First-principles data

gaseous TiF3, 10 Pa in 100 Pa of N2; unimolecular rate theory on CCSD(T)//PBE0-D3(BJ) (remark: the same calculation in ωB97M-V missed its lab check on main-group rates); log10 of an upper bound on the total one-step unimolecular decomposition rate in s⁻¹ at 100 °C: -72.3; log10 of an upper bound on the total one-step unimolecular decomposition rate in s⁻¹ at 200 °C: -54.1; log10 of an upper bound on the total one-step unimolecular decomposition rate in s⁻¹ at 300 °C: -42.4; log10 of an upper bound on the total one-step unimolecular decomposition rate in s⁻¹ at 400 °C: -34.2
gaseous SiI3OCH(CH2N(CH3)2)(CH3), 10 Pa in 100 Pa of N2; unimolecular rate theory on ωB97M(2)//PBE0-D3(BJ) (remark: the same calculation in ωB97M-V missed its lab check on main-group rates; faster routes may be missing); log10 of an upper bound on the total one-step unimolecular decomposition rate in s⁻¹ at 100 °C: -17.3; log10 of an upper bound on the total one-step unimolecular decomposition rate in s⁻¹ at 200 °C: -10.6; log10 of an upper bound on the total one-step unimolecular decomposition rate in s⁻¹ at 300 °C: -6.1; log10 of an upper bound on the total one-step unimolecular decomposition rate in s⁻¹ at 400 °C: -2.8; temperature for an upper-limit total one-step unimolecular decomposition rate of 0.01 s⁻¹: 430 °C
gaseous Al(hfac)I2, 10 Pa in 100 Pa of N2, hfac: hexafluoroacetylacetonate; unimolecular rate theory on r2SCAN-D4//PBE0-D3(BJ) (remark: the same calculation in ωB97M-V missed its lab check on main-group rates); log10 of an upper bound on the total one-step unimolecular decomposition rate in s⁻¹ at 100 °C: -21.7; log10 of an upper bound on the total one-step unimolecular decomposition rate in s⁻¹ at 200 °C: -13.6; log10 of an upper bound on the total one-step unimolecular decomposition rate in s⁻¹ at 300 °C: -8.3; log10 of an upper bound on the total one-step unimolecular decomposition rate in s⁻¹ at 400 °C: -4.5; temperature for an upper-limit total one-step unimolecular decomposition rate of 0.01 s⁻¹: 490 °C
gaseous Al(CH3)2I, 10 Pa in 100 Pa of N2; unimolecular rate theory on ωB97M-V//PBE0-D3(BJ) (remark: this method missed its lab check on main-group rates); log10 of an upper bound on the total one-step unimolecular decomposition rate in s⁻¹ at 100 °C: -30.8; log10 of an upper bound on the total one-step unimolecular decomposition rate in s⁻¹ at 200 °C: -20.5; log10 of an upper bound on the total one-step unimolecular decomposition rate in s⁻¹ at 300 °C: -13.7; log10 of an upper bound on the total one-step unimolecular decomposition rate in s⁻¹ at 400 °C: -9.0; temperature for an upper-limit total one-step unimolecular decomposition rate of 0.01 s⁻¹: 640 °C